DFT results

Within r2SCAN, a neutral Va_Ga center in Al1 Ga1 S3 [No. 2] (30-atom simulation cell) is found to have a net spin moment of the cell of 1 μB and a largest spin moment on one atom of 0.349 μB.

Measurements on Mo (Im-3m) find a band gap of 0 eV (a metal, no gap). Mo [R-3m] was studied in PBE, where its calculated band gap equals 0.00 eV.

A P_Te center (next to 3 Mo) in Mo1 Te4 W1 [No. 187] (1 out of 16) was studied in PBE (remark: doubtful: the moment doesn't fit the electron count, so bands are partly filled on this k-mesh), where its net spin moment of the cell equals 0.654 μB and its largest spin moment on one atom equals 0.171 μB.

Bi1 Sb1 Se3 [No. 160] was studied in r2SCAN+D3(BJ), where its lattice constant a equals 4.083 Å, its lattice constant c equals 29.09 Å, its density equals 6.733 g/cm³, its mean distance to the nearest neighbour equals 2.857 Å and its mean spacing of the layers equals 9.697 Å.